First-principles data

According to ωB97X-D3(BJ), the gas-phase reaction Ru(acac)2(CO) + cyclo[NHSiH2NHSiH2] → RuH(cyclo[NSiH2NHSiH2])(acac)2(CO) (second reactant: a molecular model of a silazane ring of two Si; surface modeled: silicon nitride; acac: acetylacetonate) (remark: the product's new H bridges the metal and a ligand's carbon; a species has a lower, rearranged form; the path may end in a higher isomer of the product) has a d(H–N) of the broken bond in the product of 3.53 angstrom, a BO_Mayer(H–N) of the broken bond in the product of 0.04, a r_Ru–H (new bond, product geometry) of 1.66 angstrom, a Mayer's bond order for the new ruthenium-hydrogen bond in the reaction product of 0.51, a r_Ru–N (new bond, product geometry) of 1.95 angstrom and a Mayer's bond order for the new ruthenium-nitrogen bond in the reaction product of 0.71. According to ωB97X-D3(BJ), the transition state of the gas-phase protolysis Cu(iPr-amd) + (CH3)3CNH2 → Cu((CH3)3CNH) + HiPr-amd (singlet path; HiPr-amd: N,N'-diisopropylacetamidine, iPr-amd: N,N'-diisopropylacetamidinate) has a forming H–N bond length of 1.28 angstrom and a BO_Mayer(H–N) of the forming bond of 0.49. According to ωB97X-D3(BJ), the product complex formed when Nb(N(CH₃)₂)5 is protonolyzed by H₂O₂ in the gas phase to Nb(N(CH₃)₂)4(OOH) and HN(CH₃)₂ (singlet state) has a separation of the hydrogen and nitrogen atoms between which the reaction forms a bond of 1.02 angstrom and a H-N Mayer bond order (bond formed by the reaction) of 0.95.